HISS gives a sheet of SnSSe (C2/c) (3 layers) an electron affinity of 5.08 eV.
SCAN+rVV10 gives the (010) surface plane of Cu₂O₄SiZn (No. 12) (7.0 Å film) an electron affinity of 3.77 eV.
rev-vdW-DF2 gives a Cr atom occupying a Mo lattice site in a sheet of molybdenum ditelluride (1 in 12) an electron affinity of 4.13 eV.
HISS+SOC predicts that the (110) surface plane of O₄PtSn (No. 109) (6.9 Å film) has an electron affinity of 6.03 eV.
r2SCAN gives the (10-10) surface plane of AlAs₃Ga₂ (No. 157) (12.0 Å film) an electron affinity of 3.88 eV.
LDA predicts that a two-dimensional crystal of SbScSe₂Te (remark: doubtful) has an electron affinity of 4.20 eV.
r2SCAN+D3(BJ) gives the (100) surface plane of Na₂O₄PTl (No. 121) (8.4 Å film) an electron affinity of 3.37 eV.
TASK gives a two-dimensional crystal of thorium nitride iodide (No. 129) (3 layers) an electron affinity of 2.50 eV.
LDA gives the (11-20) surface plane of BiCsLiTl (No. 160) (9.8 Å film) an electron affinity of 2.92 eV.
PBEsol gives the (11-20) surface plane of Cd₄MgTe₅ (No. 160) (4.6 Å film) an electron affinity of 3.34 eV.
HISS gives the (100) surface plane of CdS₃Zn₂ (No. 44) (3.9 Å film) an electron affinity of 3.05 eV.
PBEsol gives the (001) surface plane of OS₂Y₂ (No. 14) (6.7 Å film) an electron affinity of 3.57 eV.
PBEsol predicts that the (010) surface of Fr2Na3Br5 (C2/m) (4.7 Å film) has an electron affinity of 1.55 eV.
HISS+SOC predicts that a Sb atom occupying a P lattice site in a sheet of PSe₄Y (1 in 6) has an electron affinity of 4.37 eV.
WC gives the (110) surface of CsBr2 (I4/mmm) (6.9 Å film) an electron affinity of 3.42 eV.
HSE06 predicts that the (11-20) surface plane of Br₆Cs₂IrLi (No. 164) (7.4 Å film) has an electron affinity of 2.75 eV.